Calculated properties

Formula	Case	Method	Remark	Core-level Rh 3d5/2 binding energy (from the Fermi level, calibrated to one measured line) [eV]	Core-level Rh 3d5/2 binding-energy shift (relative to the substrate's own line) [eV]
clean (111) surface of rhodium	surface Rh atom (bonded to H and 9 Rh; level with the adsorbate-free surface's top heavy atom; one of 2 alike) beside the adsorbed product of the step NMe2* → MeN=CH2* + H* (earlier: NMe2 is adsorbed alone), coverage 1.01 per nm²	RPBE ΔSCF on r2SCAN+rVV10 geometries	its lab check passed, but had no case like this; the product may have lower forms	306.80	-0.42